Simulation summary

PET-MAD-S 1.6+D3(BJ) (machine-learned potential) run on tetrabromosilane (SiBr4) [P21/c, #14], +1.5% uniaxial deformation along [001], cell otherwise fixed finished: energy relative to the unstrained cell = 0.285 meV/atom, uniaxial stress, positive in tension = 0.170 GPa
PBEsol run on AlY3O6 [Cm, #8], biaxially strained by +1.2% in the (001) plane finished: energy relative to the unstrained cell = 1.847 meV/atom, mean in-plane stress, positive in tension = 1.790 GPa
GFN1-xTB (tight binding) run on SnSiGe2 [R3m, #160], biaxially strained by +3% in the (0001) plane finished: energy relative to the unstrained cell = 15.99 meV/atom, mean in-plane stress, positive in tension = 3.166 GPa
PBE run on GeY2S4 [I-4m2, #119], +2.25% [001] uniaxial strain finished: energy relative to the unstrained cell = 3.868 meV/atom, uniaxial stress, positive in tension = 2.302 GPa
MACE-MPA-0 (machine-learned potential) run on chalcopyrite copper gallium selenide [I-42d, #122], +1% uniaxial deformation along [110], cell otherwise fixed finished: energy relative to the unstrained cell = 0.702 meV/atom, uniaxial stress, positive in tension = 0.982 GPa
PET-MAD-S 1.6 (machine-learned potential) run on GaAlSb2 [Cm], +2.4% biaxial strain in the (001) plane, other dimensions held finished: energy relative to the unstrained cell = 11.85 meV/atom, mean in-plane stress, positive in tension = 2.597 GPa
PBEsol run on In3AlNSb3 [R3m, #160], biaxially strained by -1.2% in the (0001) plane finished: energy relative to the unstrained cell = 2.618 meV/atom, mean in-plane stress, positive in tension = -1.297 GPa
PET-OMAD-S (machine-learned potential) run on copper indium oxide (CuInO2) [R3m, #160], -0.75% [11-20] uniaxial strain finished: energy relative to the unstrained cell = 0.090 meV/atom, uniaxial stress, positive in tension = -0.169 GPa
MACE-MPA-0 (machine-learned potential) run on Al2Ga3InN6 [Cm, #8], -1% [010] uniaxial strain finished: energy relative to the unstrained cell = 0.976 meV/atom, uniaxial stress, positive in tension = -2.615 GPa
PBE run on Sn2K2AsSb [P3m1, #156], -1% [1-100] uniaxial strain finished: energy relative to the unstrained cell = 0.438 meV/atom, uniaxial stress, positive in tension = -0.390 GPa
PBEsol run on dolomite-type BaB2TiO6 [R-3, #148], +2% [0001] uniaxial strain finished: energy relative to the unstrained cell = 0.608 meV/atom, uniaxial stress, positive in tension = 1.086 GPa
vdW-DF-C09 run on Sn2PbBaO6 [Amm2, #38], biaxially strained by -0.8% in the (001) plane finished: energy relative to the unstrained cell = 1.663 meV/atom, mean in-plane stress, positive in tension = -2.374 GPa
PBE run on AlGaInSb3 [P3m1, #156], +3.6% [11-20] uniaxial strain finished: energy relative to the unstrained cell = 7.632 meV/atom, uniaxial stress, positive in tension = 2.097 GPa
PBEsol run on AlInB2Sb4 [Cm, #8], biaxially strained by -3% in the (001) plane (remark: doubtful) finished: energy relative to the unstrained cell = 17.08 meV/atom
EAM (force field) run on NiCo2Pd [P21/m, #11], biaxially strained by +2% in the (100) plane finished: energy relative to the unstrained cell = 7.520 meV/atom, mean in-plane stress, positive in tension = 4.889 GPa
r2SCAN run on WS2, sheet, -0.5% uniaxial strain along a shortest lattice vector finished: energy relative to the unstrained cell = 0.407 meV/atom, uniaxial stress, positive in tension = -0.756 N/m